According to BEEF-vdW, orthorhombic Pt2Rb3CsH4 (Amm2, No. 38) has a formation energy of -0.30 eV/atom.

At the MS-PBEl level, hexagonal AgCN (silver cyanide) (P6mm, No. 183) (remark: doubtful: it includes the strain energy of another functional's geometry) shows a formation energy of 0.53 eV/atom. As measured, AgCN (R3m) has a formation enthalpy of 33.8 kcal/mol (298 K).

At the r2SCAN+SOC level, rhombohedral RhAlF6 (R-3, No. 148) shows a formation energy of -2.80 eV/atom.

At the DFT-LDA level, orthorhombic Ge3Pb2C3 (Fmm2, No. 42) (remark: doubtful: it includes the strain energy of another functional's geometry) shows a formation energy of 0.97 eV/atom.

At the SevenNet-l3i5 (machine-learned potential) level, monoclinic PdKCsI2Cl2 (P2/m, No. 10) shows a formation energy of -1.28 eV/atom.

At the HSE level, YGaH6 (R-3m) (remark: doubtful: it includes the strain energy of another functional's geometry) shows a formation energy of -0.02 eV/atom.

According to GGA-PBEsol, hexagonal RuLaP (P63/mmc, No. 194) has a formation energy of -0.96 eV/atom.

According to r2SCAN+D3(BJ)-ATM, monoclinic CaSr2BaSe4 (P2/m, No. 10) has a formation energy of -2.36 eV/atom.

According to r²SCAN, orthorhombic CuLi4NBr2 (Immm, No. 71) has a formation energy of -1.08 eV/atom.

At the BLYP level, tetragonal Pd2TiZrSi4 (P4mm, No. 99) shows a formation energy of -0.37 eV/atom.

At the r2SCAN+SOC level, orthorhombic Al2Ru3Ti (Cmmm, No. 65) shows a formation energy of -0.80 eV/atom.

According to r2SCAN+D4, tetragonal Al3GaIn4Sb8 (I-4m2, No. 119) (remark: doubtful: it includes the strain energy of another functional's geometry) has a formation energy of -0.21 eV/atom.

According to GGA-PBEsol, Ga5B2As4Sb3 (R3m) has a formation energy of 0.05 eV/atom.

At the RPA@r2SCAN level, hexagonal SnHgBa (P-6m2, No. 187) (remark: doubtful: it includes the strain energy of another functional's geometry) shows a formation energy of -0.62 eV/atom.

At the PET-OMat-S (machine-learned potential) level, monoclinic RhAl2 (C2/m, No. 12) shows a formation energy of -0.62 eV/atom.

According to r2SCAN-L, trigonal Al3B3P4As2 (P3m1, No. 156) has a formation energy of -0.25 eV/atom.

According to GGA-PBEsol, rhombohedral NaGeAs (R3m, No. 160) has a formation energy of -0.27 eV/atom.

At the GGA-PBEsol level, Al6P2As3Sb (Pmm2) shows a formation energy of -0.41 eV/atom.

At the GGA-PBEsol level, trigonal NbZrCSi (P-3m1, No. 164) shows a formation energy of -0.75 eV/atom.

According to r2SCAN+D4, monoclinic Sr2P2O7 (strontium diphosphate) (C2/m, No. 12) has a formation energy of -2.99 eV/atom.

At the HSE level, tetragonal ZnCu4Ge2 (P4/mmm, No. 123) (remark: doubtful: it includes the strain energy of another functional's geometry) shows a formation energy of 0.05 eV/atom.

At the PBEsol+D3 level, orthorhombic Zn2LiNaK2Te4 (C222, No. 21) shows a formation energy of -0.77 eV/atom.

At the mBEEF level, trigonal Pt4Se3S5 (P3m1, No. 156) (remark: doubtful: it includes the strain energy of another functional's geometry) shows a formation energy of -0.37 eV/atom.

At the HSE level, monoclinic Sc6N3SO2 (C2/m, No. 12) shows a formation energy of -2.35 eV/atom.